{"formula": "TiPtAu", "sg": "I4mm", "xc": "DFT (PBEsol)", "lowest zone-center optical phonon frequency (negative if imaginary) [cm⁻¹]": 113.0}
{"formula": "In₄Ga₃As₃Sb₄", "sg": "P1", "case": "Cd atom occupying an In lattice site (site 1 of 4), site fraction 1/8", "xc": "PET-OMAD-S (machine-learned potential)", "substitutional energy [eV]": 0.41}
{"formula": "In₅GaP₂Sb₄", "sg": "Pmm2", "case": "neutral Ga self-interstitial, 24-atom host supercell, chemical potentials taken from the elemental phases", "xc": "rMS-RPBEl", "remark": "doubtful: it includes the strain energy of another functional's geometry", "formation energy E_f [eV]": 1.26}
{"formula": "BaCaTi2O6", "sg": "Pmm2", "xc": "DFT (PBEsol)", "hole conductivity effective mass (directional harmonic mean) [m0]": 1.236}
{"formula": "Zr₆TiC₇", "sg": "R3̄m", "case": "neutral interstitial N, 42-atom host supercell, chemical potentials taken from the elemental phases", "xc": "hybrid DFT (HSE06)", "remark": "doubtful: it includes the strain energy of another functional's geometry", "formation energy E_f [eV]": 1.92}
{"formula": "TiCoNiGa(110)", "sg": "F4̄3m", "case": "8.2 Å thick film", "xc": "DFT (PBEsol)", "nearest-neighbor distance averaged over all atoms [Å]": 2.413, "extent of the slab's atomic coordinates along the surface normal [Å]": 6.350, "minimum atomic pair distance r_min [Å]": 2.319}
{"formula": "Mg4NbRh5", "sg": "P4/mmm", "xc": "r2SCAN+D3(BJ)", "heat of formation [eV per atom]": -0.53}
{"formula": "Sc₉Ga₃O₂", "sg": "P3̄m1", "case": "neutral vacant Ga site (site 2 of 2), 28-atom host supercell, chemical potentials taken from the elemental phases", "xc": "TM", "remark": "doubtful: it includes the strain energy of another functional's geometry", "formation energy E_f [eV]": 3.18}